Simulation summary

Q: What does EAM (force field) give for Fe3PtPd2 (Cmmm)?
A: The G_H is 56.53 GPa, the E_VRH is 153.3 GPa, the Poisson's ratio ν_H in the Hill approximation is 0.355, the v_L (polycrystal) is 4.556 km s⁻¹, the polycrystalline shear wave velocity is 2.158 km s⁻¹ and the θ_D from elastic constants is 306.5 K.